Computed values

According to rev-vdW-DF2, monoclinic SSb₂SeTe (C2/m, monoclinic) (ε_biax = -3% in the (100) plane) has a longest Te–neighbour distance in the first coordination sphere of 2.978 angstrom and a (100) out-of-plane strain of 3.272 %.
According to DFT (r2SCAN), NbIrCuAl (P42/mmc) has a ρ_calc of 10.62 g/cm^3 and an avg. NN distance rNN of 2.677 angstrom.